DFT results

When Na<sub>2</sub>PbI<sub>4</sub> (space group #10) is calculated with B1WC (remark: doubtful: it includes the strain energy of another functional's geometry), the energy relative to the Cmmm ordering is 40.65 meV atom⁻¹.